HSE06 on r2SCAN geometries run on an extra Y atom in amorphous SiOCN with 11% H, charge 0, mean over cells' lowest sites (remark: not checked against measurements; the glass is a bond-switching model; charge or spin leaves the guest in some cells) finished: solution energy (against a free Y atom) = -4.06 eV